With BEEF-vdW, we obtain for NaCuNb$_2$S$_4$ (space group R$\bar{3}$m) a crystal density of 4.55 g/cc.
With r2SCAN, we obtain for GaHf$_{11}$N$_{12}$ (space group P$\bar{3}$m1) a crystal density of 12.61 g/cc, a decomposition energy (negative if stable) of 61 meV per atom, an atomization energy per atom of 7.20 eV atom⁻¹ and a density of states at the Fermi level of 0.13 per eV per atom.
Calculations on CaCu5-type YbCu$_5$ with r2SCAN yield a crystal density of 9.39 g/cc, a decomposition energy (negative if stable) of -39 meV per atom, an atomization energy per atom of 3.75 eV atom⁻¹ and a density of states at the Fermi level of 0.64 per eV per atom.
Calculations on LaPd (space group I4$_1$/amd) with PBE yield a crystal density of 7.83 g/cc, a decomposition energy (negative if stable) of 22 meV per atom, an atomization energy per atom of 4.77 eV atom⁻¹ and a density of states at the Fermi level of 0.95 per eV per atom.
With r2SCAN+rVV10, we obtain for KNa$_2$CuO$_2$ (space group I4/mmm) a crystal density of 3.14 g/cc, a decomposition energy (negative if stable) of 6 meV per atom and an atomization energy per atom of 3.42 eV atom⁻¹.
Calculations on CsIr$_2$Sn$_2$ (space group I4/mmm) with r2SCAN yield a crystal density of 8.76 g/cc, a decomposition energy (negative if stable) of 131 meV per atom, an atomization energy per atom of 4.43 eV atom⁻¹ and a density of states at the Fermi level of 0.40 per eV per atom.
With r2SCAN+rVV10, we obtain for CsPaO$_3$ (space group R$\bar{3}$) a crystal density of 6.40 g/cc, a decomposition energy (negative if stable) of 66 meV per atom and an atomization energy per atom of 6.53 eV atom⁻¹.
With r2SCAN+rVV10, we obtain for indium arsenate (space group I4$_1$/a) a crystal density of 6.52 g/cc and an atomization energy per atom of 4.50 eV atom⁻¹.
Calculations on ZrGa2 (space group P4/mmm) with r2SCAN yield a crystal density of 6.66 g/cc and an atomization energy per atom of 4.07 eV atom⁻¹.
With r2SCAN, we obtain for Ca₃NdNi₄ (space group #6) a crystal density of 4.76 g/cc, a decomposition energy (negative if stable) of 41 meV per atom and a density of states at the Fermi level of 0.61 per eV per atom.
With r2SCAN+rVV10, we obtain for Au (space group Fm-3m) a crystal density of 18.99 g/cc, an atomization energy per atom of 3.81 eV atom⁻¹ and a density of states at the Fermi level of 0.27 per eV per atom. Experimentally, it has a density of 19.3 g/cm³ (fc cubic, 293 K) and a cohesive energy of 3.78 eV per atom (at 0 K).
Calculations on rock-salt rubidium chloride (space group Fm$\bar{3}$m) with r2SCAN+rVV10 yield a crystal density of 2.86 g/cc, a decomposition energy (negative if stable) of -352 meV per atom and an atomization energy per atom of 3.35 eV atom⁻¹. Measurements on it find a density of 2.76 g/cm³ (cubic, 298 K) and a cohesive energy of 3.17 eV per atom (NaCl structure).